Calculated properties

r²SCAN run on Zr4GaN2 (No. 63) finished: permittivity at 633 nm (ε1) = 1.4, permittivity at 633 nm (ε2) = 17
r²SCAN run on TiCoRuZn (No. 216) finished: permittivity at 633 nm (ε1) = 7.3, permittivity at 633 nm (ε2) = 21